Computed values

monoclinic TlNbO<sub>4</sub> (P2/c, No. 13) was studied in r2SCAN (remark: doubtful), where its direction-averaged hole mass m<sub>h</sub> (harmonic mean) equals 1.399 m_0.
Within r2SCAN+rVV10, rhombohedral SnZnTe<sub>2</sub> (R3m, No. 160) (remark: doubtful: the gap is so narrow that the bands may be inverted) is found to have a direction-averaged hole mass m<sub>h</sub> (harmonic mean) of 0.235 m_0.
hexagonal LiNbTe<sub>2</sub> (P6<sub>3</sub>/mmc, No. 194) was studied in PBEsol, where its direction-averaged hole mass m<sub>h</sub> (harmonic mean) equals 0.872 m_0, its isotropic shear modulus μ (Hill approximation) equals 36.18 GPa, its Hill Young's modulus E<sub>H</sub> equals 89.14 GPa, its elastic stiffness coefficient c<sub>11</sub> equals 114.9 GPa and its elastic stiffness coefficient c<sub>12</sub> equals 30.19 GPa.
tetragonal AgCuAl<sub>2</sub>S<sub>4</sub> (I-42m, No. 121) was studied in r2SCAN, where its direction-averaged hole mass m<sub>h</sub> (harmonic mean) equals 0.712 m_0.
monoclinic Sr<sub>3</sub>NF<sub>3</sub> (P2<sub>1</sub>/m, No. 11) was studied in MS1 (remark: doubtful), where its direction-averaged hole mass m<sub>h</sub> (harmonic mean) equals 4.982 m_0.
tetragonal Na<sub>2</sub>MnSnTe<sub>4</sub> (P-4, No. 81) was studied in PBEsol (remark: doubtful), where its direction-averaged hole mass m<sub>h</sub> (harmonic mean) equals 5.135 m_0.
Within r2SCAN, tetragonal SrMg<sub>5</sub>N<sub>2</sub>Sb<sub>2</sub> (I4/mmm, No. 139) is found to have a direction-averaged hole mass m<sub>h</sub> (harmonic mean) of 0.167 m_0, an isotropic shear modulus μ (Hill approximation) of 58.82 GPa, a Hill Young's modulus E<sub>H</sub> of 140.7 GPa, an ω<sub>max</sub>(Γ) of the simulation cell of 493.1 cm^-1, a Poisson's ratio (Voigt–Reuss–Hill average) of 0.196 and a longitudinal wave speed c<sub>L</sub> in a polycrystal of 5.979 km/s.
MgAg2TiS4 (I-42m) was studied in vdW-DF2, where its direction-averaged hole mass m<sub>h</sub> (harmonic mean) equals 1.840 m_0.
Within TM, orthorhombic RbKGaF<sub>5</sub> (Pmmm, No. 47) (remark: doubtful) is found to have a direction-averaged hole mass m<sub>h</sub> (harmonic mean) of 3.642 m_0.
Within r2SCAN, TiHf2O6 (P-31m) is found to have a direction-averaged hole mass m<sub>h</sub> (harmonic mean) of 0.820 m_0.
Within BLYP, Na2CdS2 (P3m1) is found to have a direction-averaged hole mass m<sub>h</sub> (harmonic mean) of 0.493 m_0.
Within r2SCAN, tetragonal K<sub>2</sub>CdGeTe<sub>4</sub> (I-4, No. 82) is found to have a direction-averaged hole mass m<sub>h</sub> (harmonic mean) of 0.572 m_0.